Simulation summary

## Al$_2$Ga$_2$InN$_5$ [Cm]
SevenNet-0 (machine-learned potential) results
ΔH$_f$: -0.74 eV/atom

## AuAgK$_4$Sb$_2$ [C2/m]
PET-MAD-S 1.6 (machine-learned potential) results
ΔH$_f$: -0.57 eV/atom

## Zn$_4$Te$_3$Se [Amm2]
LDA results
ΔH$_f$: -0.31 eV/atom

## Ga$_3$Se$_2$S, nanosheet
GGA-PBE results
ΔH$_f$: -0.62 eV/atom

## SnGe [Pmma]
LDA results
ΔH$_f$: 0.07 eV/atom

## PdAgLiH$_2$ [Cmcm]
PET-MAD-S 1.6 (machine-learned potential) results
ΔH$_f$: -0.19 eV/atom

## ThCr2Si2-type Co$_2$ScSi$_2$
PET-OMat-S (machine-learned potential) results
ΔH$_f$: -0.79 eV/atom

## SnCs$_4$Te$_3$S [R3m]
PET-OMAD-S (machine-learned potential) results
ΔH$_f$: -0.86 eV/atom

## Ga$_2$NP [Pmn2$_1$]
SCAN results
remark: doubtful: it includes the strain energy of another functional's geometry
ΔH$_f$: -0.30 eV/atom

## Ag4WO4 [I4/mmm]
GGA-PBE results
remark: doubtful: it includes the strain energy of another functional's geometry
ΔH$_f$: -0.70 eV/atom

## In5Ga2Sb7 [R3m]
PBE+D3(BJ) results
ΔH$_f$: -0.06 eV/atom

## Pb$_3$MgI$_8$ [P2/m]
PBE+D3(BJ) results
ΔH$_f$: -1.03 eV/atom

## Hg$_3$Ca$_3$As$_2$P [P$\bar{6}$2m]
revPBE+D3(BJ) results
remark: doubtful: it includes the strain energy of another functional's geometry
ΔH$_f$: -0.64 eV/atom

## ZrHf$_3$C$_4$ [Pm$\bar{3}$m]
SevenNet-0 (machine-learned potential) results
ΔH$_f$: -0.97 eV/atom

## HgCd$_2$SeTe$_2$ [Imm2]
r²SCAN results
remark: doubtful: it includes the strain energy of another functional's geometry
ΔH$_f$: -0.47 eV/atom

## Al$_2$In$_4$N$_4$AsP [Cm]
r²SCAN results
ΔH$_f$: -0.36 eV/atom